Computed values

PBEsol ΔSCF on r²SCAN+rVV10 geometries predicts that an N atom (bonded to 2 C and Hf; one of 2 alike) of intact adsorbed Hf(NMe2)4 on amorphous HfO2 bearing 6.7 fluorine atoms per square nanometer (coverage 0.84 per nm²) (remark: its lab check passed, but had no case like this; one small patch, and a learned potential made the glass; the surface is metastable, as it has a lower form) has a core-level N 1s binding energy (from the vacuum level of the adsorbate-free surface, calibrated to one measured line) of 403.90 eV. harmonic transition-state theory on r²SCAN+rVV10//rev-vdW-DF2 predicts that the reaction Ru(chd)(CO)3* → Ru(CO)3* + chd* on Al-terminated RuAl(100) precovered with 1.9 CH3CH(CH2)CH3 per nm² (1.61 nm² cell, chd: 1,3-cyclohexadiene) (remark: the same calculation in rev-vdW-DF2 missed its lab check on clean surfaces' barriers; a lower path may have been missed; any barrier to entering the layer is left out; DFT didn't follow the whole path; may be too fast, as any rise to the separated fragments isn't counted) has a log10 of the reaction probability per collision from the gas (300 °C, if the layer doesn't block it) of -0.4. DD-PBE0 on HSE06 geometries predicts that substitutional Mn on the Hf site (Mn_Hf) in zircon-type HfSiO4 (charge -2, spin 5/2, about D2d symmetry, nucleus: O with 1 Si at 1.63 Å and 2 Hf at 2.07 to 2.33 Å, 4.57 Å from the atom with the most spin, mean of 4 alike) has an isotropic ¹⁷O hyperfine coupling a of -0.38 MHz, an axial ¹⁷O hyperfine coupling b (A∥ = a + 2b) of -0.14 MHz, a quadrupole coupling eQVzz/h of ¹⁷O of -2.86 MHz and a net spin on the atom (in its Voronoi cell) of 0.002 electrons. CCSD(T)//ωB97X-D3(BJ) gives the vapor-phase conversion of WH3Br2 and SiH4 into WH4Br and SiH3Br by exchange of ligands (remark: not checked against measurements; strong spin-orbit coupling is left out) a reaction enthalpy at 298 K of 81.0 kJ/mol. r²SCAN predicts that an O atom (neighbours Ga at 1.86 Å (which has 4 O), Ga at 1.90 Å (3 O), In at 2.25 Å (6 O); 2.49 Å from the defect) at an O vacancy with one H 3.0 Å away (charge 0; as a hydroxyl; the missing O was bonded to 1 In and 2 Ga; the metals nearest to the vacant site are Ga at 1.4 Å, In at 1.7 Å, Ga at 1.7 Å, Ga at 3.3 Å and Ga at 3.4 Å) in amorphous indium gallium zinc oxide with an atomic ratio of In:Ga:Zn = 1:4:1 (remark: not checked against measurements; a learned potential made the glass; it may ionize in a larger cell) has an isotropic ¹⁷O hyperfine coupling of -47.1 MHz, a principal ¹⁷O hyperfine value (smallest in size) of -41.8 MHz, a principal ¹⁷O hyperfine value (middle in size) of -42.4 MHz and a principal ¹⁷O hyperfine value (largest in size) of -57.0 MHz. RPBE//rev-vdW-DF2 gives the surface reaction SiH2I2* → SiHI2* + H* over CoSi(100) (Co/Si termination) at an iPr-dad coverage of 0.6 per nm² (1.56 nm² cell, iPr-dad: 1,4-diisopropyl-1,4-diazabutadiene) an energy of the transition state relative to the gas-phase reactant of -0.86 eV. HSE06 on r²SCAN+rVV10 geometries gives a 0°-aligned CdI2 van der Waals bilayer with no lateral offset (AbC AbC) (sites lettered from the bottom, anions in capitals) (remark: not checked against measurements) a computed band gap of 3.3 eV. GGA-PBEsol predicts that Pd on Ag's site at the 1/2⟨110⟩ edge dislocation in Ag (space group Fm-3m) (Burgers vector 1/2⟨110⟩, line along ⟨112⟩, glide plane (111), one defect per 9.9 Å of line) (remark: the same calculation in r2SCAN missed its lab check) has a binding energy to the dislocation (positive if they attract) of 0.05 eV. transition-state theory on RPBE with PBEsol's prefactor gives a single adsorbed tantalum atom on (111)-oriented rhodium strained 1.5% in biaxial tension (remark: not checked against measurements) a rate per path of hopping in the easiest direction (25 °C) of 720000 s⁻¹, a rate per path of hopping in the easiest direction (100 °C) of 1.5e+07 s⁻¹, a rate per path of hopping in the easiest direction (250 °C) of 4.5e+08 s⁻¹ and a rate per path of hopping in the easiest direction (400 °C) of 3e+09 s⁻¹. GGA-PBEsol predicts that 15-atom iridium nanoislands of triangular shape supported on the (111)-oriented surface of Ir (space group Fm-3m, no. 225) (unreconstructed, one layer high on the crystal's own sites, 6×6 cell, one bounded by A steps (square microfacets) and one by B steps (triangular microfacets)) (remark: not checked against measurements; includes the corners and the periodic images) has an energy of the A-step island minus the B-step island's of 1030 meV and an energy of the A-step island minus the B-step island's (per atomic spacing of perimeter) of 62.7 meV. r²SCAN gives an In atom (bonded to 6 O; to 5 O without the defect; 2.46 Å from the defect) at interstitial H (charge +1; as a hydroxyl; nearest metals In at 2.5 Å, In at 2.6 Å, In at 2.7 Å, Ga at 2.8 Å and Ga at 2.8 Å) in amorphous oxide of In and Ga in the atomic ratio 1:1 (remark: not checked against measurements; a learned potential made the glass; includes a lasting rearrangement of the glass; without the cell's charged background, about 0.2 eV higher per unit of positive charge; with the core hole its sign may differ) an initial-state In 1s binding-energy shift (relative to its element's mean in the defect-free film) of 0.51 eV and an initial-state In 1s binding-energy shift (relative to the same atom without the defect) of 0.24 eV. GGA-PBEsol gives Mo(110)-supported Zn4 cluster (lowest form found, unreacted with the surface) (remark: the same calculation in r2SCAN+rVV10 missed its lab check) a binding energy per atom against isolated adatoms (positive if bound) of 0.19 eV, an energy to detach one atom as an isolated adatom of 0.28 eV, an energy per atom relative to the bulk metal of -0.43 eV, a binding energy per atom against free atoms (positive if bound) of 2.01 eV and an energy to split into adsorbed clusters of 2 and 2 atoms of 0.35 eV. GGA-PBEsol gives Ru-for-Al substitution at the Al3Sc(111)‖w-AlN(000-1) (N-terminated) coincidence interface (one solute atom per 1.16 nm², matched at 4:13 surface cells, rotated by 13.9°, AlN strained by 3.2% and 3.2%) (remark: the same calculation in r2SCAN missed its lab check; an idealized interface, with no sites tried inside the AlN; the conductor would break within itself first; the fracture surfaces are metastable) a Rice-Wang change in the work of separation per solute atom (negative if embrittling) (solute on the Al3Sc fracture surface) of 0.56 eV. DD-PBE0 on HSE06 geometries predicts that substitutional Si on the Ge site adjacent to substitutional Y on the Ge site (Si_Ge–Y_Ge) in alpha-quartz GeO2 (space group P3_121, no. 152) (charge 0, spin 1/2, about C1 symmetry, nucleus: Y with 6 O at 2.04 to 3.06 Å, part of the defect, 2.48 Å from the atom with the most spin) (remark: a lower, rearranged state exists; the isotropic part lacks core polarization) has an isotropic ⁸⁹Y hyperfine coupling a of 4.84 MHz and an axial ⁸⁹Y hyperfine coupling b (A∥ = a + 2b) of 0.06 MHz. GGA-PBEsol gives the band of the Ge-H stretch of GeH bonded to three Ge (5 modes per cell) at the reacting site before the step Ge-H* + SiMe3(NMe2) → Ge-SiMe3* + HNMe2 on Ge(111), with one H on each top Ge atom (1.2 nm² cell) (remark: not checked against measurements) an infrared intensity (per cell, field normal to the surface) of 110 km/mol. r²SCAN+rVV10//rev-vdW-DF2 gives the reaction W((CH3)3CN)2(N(CH3)2)2(g) → W(s) + 2 CH3C(CH2)CH3(g) + 2 C2H2(g) + 5 H2(g) + 2 N2(g) (remark: this method missed its lab check, putting depositions too far uphill) an electronic reaction energy of 9.60 eV, a reaction free energy with each gas at 1 bar (200 °C) of 1.34 eV, a reaction free energy with each gas at 1 bar (300 °C) of -0.07 eV and a reaction free energy with each gas at 1 bar (400 °C) of -1.49 eV. transition-state theory on rev-vdW-DF2 with r²SCAN+rVV10's prefactor predicts that Hf/AlN(10-10) (single adatom, bare surface) (remark: the same calculation in r2SCAN+rVV10 missed its lab check on barriers; the adatom is metastable, as it's lower once it enters or rearranges the surface) has a rate per path of hopping in the easiest direction (25 °C) of 3.3e-06 s⁻¹, a rate per path of hopping in the easiest direction (100 °C) of 0.016 s⁻¹, a rate per path of hopping in the easiest direction (250 °C) of 250 s⁻¹ and a rate per path of hopping in the easiest direction (400 °C) of 53000 s⁻¹. r²SCAN gives substitutional Sc on the Ti site (Sc_Ti) in RuTi (space group Pm-3m, no. 221) a Bader charge of Sc of 1.50 e, a magnetic moment of Sc of 0 μB, a relaxation volume of 3.6 Å³, a shortest Sc-Ru distance of 2.70 Å and a shortest Sc-Ti distance of 3.08 Å. r²SCAN+rVV10 gives lone calcium atom on a free-standing one-layer 1T-TiS2 membrane with two S vacancies, one in each face and as near each other as possible (remark: this method missed its lab check; includes a lasting relaxation of the sheet; the empty opening is metastable) a binding energy (at its deepest site, against the free atom, positive if bound) of 4.69 eV, an energy relative to bulk Ca (at its deepest site) of -2.45 eV and an energy relative to an adatom on the pristine sheet (at its deepest site) of 0.32 eV. HSE gives substitutional Cd on the Ga site adjacent to substitutional Zn on the Ga site (Cd_Ga–Zn_Ga) in GaN (charge -1, spin 1/2, about C1 symmetry, nucleus: Ga with 4 N at 1.92 to 1.95 Å, 3.54 Å from the atom with the most spin) (remark: the isotropic part lacks core polarization) a principal ⁶⁹Ga hyperfine value (smallest in size) of -16.9 MHz, a principal ⁶⁹Ga hyperfine value (middle in size) of -17.8 MHz and a principal ⁶⁹Ga hyperfine value (largest in size) of -18.3 MHz. r²SCAN with semicore states gives an In atom (bonded to 5 O at 2.09 to 2.22 Å) (the lower in coupling of 2 such) in amorphous oxide of In and Zn in the atomic ratio 1:2 (defect-free, quenched sample 7) (remark: such values missed their lab check, which had only other elements; a learned potential made the glass) a quadrupole coupling C_Q of ¹¹⁵In of 182 MHz. optB88-vdW//rev-vdW-DF2 predicts that CH3OH* dissociation into CH3* and OH* on Ru(0001) with 2.9 preadsorbed PF3 per nm² (1.02 nm² cell) (remark: the same calculation in rev-vdW-DF2 missed its lab check on clean surfaces' barriers; the program warned about an electronic state) has an activation barrier from the adsorbed reactant of 1.67 eV, a reverse activation barrier from the separately adsorbed products of 2.33 eV, an energy of the transition state relative to the gas-phase reactant of 0.67 eV and an energy of the transition state less that on the clean surface, both relative to the gas of -0.21 eV. harmonic transition-state theory on optB88-vdW//rev-vdW-DF2 predicts that C–H bond cleavage of C5H6* to C5H5* and H* over Al-terminated Ni2Al3(10-11) (remark: the same calculation in rev-vdW-DF2 missed its lab check on barriers) has a log10 of the forward rate constant in s⁻¹ (200 °C) of 7.1, a log10 of the forward rate constant in s⁻¹ (300 °C) of 8.2, a log10 of the forward rate constant in s⁻¹ (400 °C) of 9.0, a log10 of the backward rate constant in s⁻¹ (300 °C, per site at unit coverages) of 4.9 and a log10 of the reaction probability per collision from the gas (300 °C) of 0.0. r²SCAN-D4/SMD//B3LYP-D4 gives the Ti-O bond-breaking reaction in wet etching of Ti silicate by aqueous HF (cluster model Ti(OH)3-OSi(OH)3) (3 further explicit waters, etchant at 1 mol/L, a path on which the metal first binds the new group) (remark: this method missed its lab check; the change with temperature is unreliable; the metal has fewer neighbors than in many solids, so may react far more easily than its film; the metal may hold too few waters; ωB97M-V's barriers on metals are below measured ones; forms with a further bridge, which can be much lower, were left out) a log10 of the Eyring rate per bond in s⁻¹ (80 °C, 1 mol/L of etchant) of 6.1.